Simulation summary

Neutral V(Si) (3-fold site) in CaLa2Cu4Si4 (space group Immm, orthorhombic) (33-atom cell) was studied in HSE06 hybrid DFT, where its D(E) averaged from about 0.4 eV below to about 0.4 eV above EF equals 0.338 states/eV per atom. Pb(Al) (next to 6 Al, 4 Cu and 4 Rh) in RhCu2Al3 (space group P4/mmm, tetragonal) (1 in 12) was studied in r2SCAN meta-GGA, where its D(E) averaged from about 0.4 eV below to about 0.4 eV above EF equals 0.337 states/eV per atom. Within HSE06 hybrid DFT, a neutral Ta vacancy (site 2 of 3) in Ta3WMo8 (space group P1) (24-atom cell) is found to have a D(E) averaged from about 0.4 eV below to about 0.4 eV above EF of 0.514 states/eV per atom. Within HSE06 hybrid DFT, Hf(In) in rock-salt InP (space group Fm-3m, cubic) (6.25% Hf) is found to have a D(E) averaged from about 0.4 eV below to about 0.4 eV above EF of 0.317 states/eV per atom. Neutral V(Y) in Y2AgSn (space group P4/mmm, tetragonal) (32-atom cell) was studied in WC, where its D(E) averaged from about 0.4 eV below to about 0.4 eV above EF equals 0.742 states/eV per atom. Within OFR2, Sb(Bi) (site 2 of 2) in BaBiO3 (space group P-1, triclinic) (1 in 6) is found to have a D(E) averaged from about 0.4 eV below to about 0.4 eV above EF of 0.038 states/eV per atom. Within mBEEF, CaYCu2Ge2 (space group P-3m1, trigonal) is found to have a D(E) averaged from about 0.4 eV below to about 0.4 eV above EF of 0.453 states/eV per atom. Ga(Sn) (site 1 of 2) in Ni6AuIn3Sn2 (space group Pmm2, orthorhombic) (1 in 4) was studied in HSE06 hybrid DFT, where its D(E) averaged from about 0.4 eV below to about 0.4 eV above EF equals 0.415 states/eV per atom.